Computed values

HISS gives the Mo_Al defect in sapphire (aluminium oxide) (spin magnetic moments of 1 and 2 μB in charge states +2 and +1, respectively) (remark: such barriers missed their lab check, and real ones can be far lower) a Marcus capture barrier (hole capture at charge +1) of 0.33 eV.
r2SCAN meta-GGA predicts that Sc on Ga's site next to interstitial N in wurtzite GaN (space group P63mc) (net spin 1 μB at charge +2 and 2 μB at charge +1) (remark: the carrier changes its orbital on the way; one charge would lose its carrier to a band; from an extrapolated curve; such barriers missed their lab check, and real ones can be far lower) has a Marcus capture barrier (hole capture at charge +1) of 0.29 eV.
r2SCAN meta-GGA gives Ga on Al's site next to a vacancy of Al in wurtzite AlN (space group P63mc) (net spin 2 μB at charge -1 and 1 μB at charge -2) (remark: such barriers missed their lab check, and real ones can be far lower) a Marcus capture barrier (hole capture at charge -2) of 0.97 eV.
HSE06 hybrid DFT gives the As_O defect in ZnO (zinc(II) oxide) (spin magnetic moments of 2 and 1 μB in charge states +1 and 0, respectively) (remark: such barriers missed their lab check, and real ones can be far lower) a Marcus capture barrier (electron capture at charge +1) of 0.11 eV and a Marcus capture barrier (hole capture at charge 0) of 0.18 eV.
DD-r2SCAN predicts that Cd on Si's site in diamond cubic Si (space group Fd-3m) (net spin 3 μB at charge +1 and 2 μB at charge 0) (remark: the spin is unsure; such barriers missed their lab check, and real ones can be far lower) has a Marcus capture barrier (electron capture at charge +1) of 1.50 eV and a Marcus capture barrier (hole capture at charge 0) of 0.01 eV.